[r²SCAN] Y2Ir2Ga3 (space group C2/m), 193Ir Mössbauer spectrum: Mössbauer quadrupole splitting of iridium = 2.66 mm/s, electric field gradient Vzz at Ir = 16.1 ×10²¹ V/m², (Vxx − Vyy)/Vzz at the Ir site = 0.65
[r²SCAN] NiPd6Au2 (space group Fmmm), 197Au Mössbauer spectrum: Mössbauer quadrupole splitting of gold = -0.46 mm/s, electric field gradient Vzz at Au = -4.36 ×10²¹ V/m², (Vxx − Vyy)/Vzz at the Au site = 0.10
[r²SCAN] Ti3Ir2Ga (space group P4/mmm), 193Ir Mössbauer spectrum: Mössbauer quadrupole splitting of iridium = 1.11 mm/s, electric field gradient Vzz at Ir = 7.20 ×10²¹ V/m², (Vxx − Vyy)/Vzz at the Ir site = 0.00
[r²SCAN] orthorhombic IrAsS (space group Pca2₁), 193Ir nuclear gamma resonance (NGR) spectrum: Mössbauer quadrupole splitting of iridium = -0.83 mm/s, electric field gradient Vzz at Ir = -5.34 ×10²¹ V/m², (Vxx − Vyy)/Vzz at the Ir site = 0.16
[r²SCAN] tetragonal La₂AuZn₃Al₄ (space group P-4m2), 197Au nuclear gamma resonance (NGR) spectrum: Mössbauer quadrupole splitting of gold = -1.70 mm/s, electric field gradient Vzz at Au = -16.0 ×10²¹ V/m², (Vxx − Vyy)/Vzz at the Au site = 0.00
[r²SCAN] orthorhombic Ir₂Te₃ (space group Pbcn), 193Ir nuclear gamma resonance (NGR) spectrum: Mössbauer quadrupole splitting of iridium = 0.47 mm/s, electric field gradient Vzz at Ir = 2.84 ×10²¹ V/m², (Vxx − Vyy)/Vzz at the Ir site = 0.71
[r2SCAN+rVV10] KFeAuI5 (space group C2/c), 197Au Mössbauer spectrum: Mössbauer quadrupole splitting of gold = -3.59 mm/s, electric field gradient Vzz at Au = -33.6 ×10²¹ V/m², (Vxx − Vyy)/Vzz at the Au site = 0.21
[r²SCAN] tetragonal Hf₂Pd₃Au (space group P4mm), 197Au nuclear gamma resonance (NGR) spectrum: Mössbauer quadrupole splitting of gold = -2.16 mm/s, electric field gradient Vzz at Au = -20.3 ×10²¹ V/m², (Vxx − Vyy)/Vzz at the Au site = 0.00
[r²SCAN] monoclinic La₂AuSn₂ (space group C2/m), 197Au nuclear gamma resonance (NGR) spectrum: Mössbauer quadrupole splitting of gold = 1.14 mm/s, electric field gradient Vzz at Au = 10.7 ×10²¹ V/m², (Vxx − Vyy)/Vzz at the Au site = 0.13
[r²SCAN] monoclinic Rb₂Sr₂IrO₆ (space group C2/m), 193Ir nuclear gamma resonance (NGR) spectrum: Mössbauer quadrupole splitting of iridium = 0.18 mm/s, electric field gradient Vzz at Ir = 1.17 ×10²¹ V/m², (Vxx − Vyy)/Vzz at the Ir site = 0.20
[r²SCAN] orthorhombic Ti₆AuZn₅ (space group Cmmm), 197Au nuclear gamma resonance (NGR) spectrum: Mössbauer quadrupole splitting of gold = -2.01 mm/s, electric field gradient Vzz at Au = -18.8 ×10²¹ V/m², (Vxx − Vyy)/Vzz at the Au site = 0.25
[r²SCAN] tetragonal Y₂Rh₂Au (space group P4/mbm), 197Au nuclear gamma resonance (NGR) spectrum: Mössbauer quadrupole splitting of gold = 3.74 mm/s, electric field gradient Vzz at Au = 35.2 ×10²¹ V/m², (Vxx − Vyy)/Vzz at the Au site = 0.00
[r²SCAN] monoclinic Ta₃Nb₄Au₂ (space group C2/m), 197Au nuclear gamma resonance (NGR) spectrum: Mössbauer quadrupole splitting of gold = 1.24 mm/s, electric field gradient Vzz at Au = 11.5 ×10²¹ V/m², (Vxx − Vyy)/Vzz at the Au site = 0.35
[r²SCAN] tetragonal Ni₃Ir (space group I4/mmm), 193Ir nuclear gamma resonance (NGR) spectrum: Mössbauer quadrupole splitting of iridium = -0.46 mm/s, electric field gradient Vzz at Ir = -2.99 ×10²¹ V/m², (Vxx − Vyy)/Vzz at the Ir site = 0.00
[r²SCAN] hexagonal MgIrGe (space group P-62m), 193Ir nuclear gamma resonance (NGR) spectrum: Mössbauer quadrupole splitting of iridium = 3.19 mm/s, electric field gradient Vzz at Ir = 20.7 ×10²¹ V/m², (Vxx − Vyy)/Vzz at the Ir site = 0.01
[r²SCAN] hexagonal LaAuGa (space group P-6m2), 197Au nuclear gamma resonance (NGR) spectrum: Mössbauer quadrupole splitting of gold = 5.65 mm/s, electric field gradient Vzz at Au = 53.3 ×10²¹ V/m², (Vxx − Vyy)/Vzz at the Au site = 0.00
[r²SCAN] hexagonal Ca₃IrIn₃Ge₂ (space group P-62m), 193Ir nuclear gamma resonance (NGR) spectrum: Mössbauer quadrupole splitting of iridium = 1.01 mm/s, electric field gradient Vzz at Ir = 6.54 ×10²¹ V/m², (Vxx − Vyy)/Vzz at the Ir site = 0.00
[r²SCAN] tetragonal Mn₅Pd₄Au (space group P4/mmm), 197Au nuclear gamma resonance (NGR) spectrum: Mössbauer quadrupole splitting of gold = -0.05 mm/s, electric field gradient Vzz at Au = -0.48 ×10²¹ V/m², (Vxx − Vyy)/Vzz at the Au site = 0.00
[r²SCAN] PdAg4Au2 (space group Cmmm), 197Au Mössbauer spectrum: Mössbauer quadrupole splitting of gold = 1.71 mm/s, electric field gradient Vzz at Au = 15.9 ×10²¹ V/m², (Vxx − Vyy)/Vzz at the Au site = 0.27
[r²SCAN] K4Rh3IrSe8 (space group R-3m), 193Ir Mössbauer spectrum: Mössbauer quadrupole splitting of iridium = 1.18 mm/s, electric field gradient Vzz at Ir = 7.62 ×10²¹ V/m², (Vxx − Vyy)/Vzz at the Ir site = 0.00
[r²SCAN] tetragonal IrPd₂Zn₅ (space group I4/mmm), 193Ir nuclear gamma resonance (NGR) spectrum: Mössbauer quadrupole splitting of iridium = -1.48 mm/s, electric field gradient Vzz at Ir = -9.60 ×10²¹ V/m², (Vxx − Vyy)/Vzz at the Ir site = 0.00
[r²SCAN] monoclinic Sr₂MgIr₂ (space group C2/c), 193Ir nuclear gamma resonance (NGR) spectrum: Mössbauer quadrupole splitting of iridium = -2.46 mm/s, electric field gradient Vzz at Ir = -13.9 ×10²¹ V/m², (Vxx − Vyy)/Vzz at the Ir site = 0.97
[r²SCAN] monoclinic RhAuAl₂ (space group Cm), 197Au nuclear gamma resonance (NGR) spectrum: Mössbauer quadrupole splitting of gold = 2.15 mm/s, electric field gradient Vzz at Au = 19.5 ×10²¹ V/m², (Vxx − Vyy)/Vzz at the Au site = 0.52
[r²SCAN] orthorhombic SrIrIn₃Ga (space group Pmma), 193Ir nuclear gamma resonance (NGR) spectrum: Mössbauer quadrupole splitting of iridium = -0.26 mm/s